Calculated properties

When CdMoN₂ (#186) is calculated with r²SCAN, the lowest zone-centre optic mode frequency (negative when imaginary) is 33.44 cm-1.
We ran SevenNet-l3i5 (machine-learned potential) on K2TlAsBr6 (R3) and found that its lowest zone-centre optic mode frequency (negative when imaginary) is 28.69 cm-1.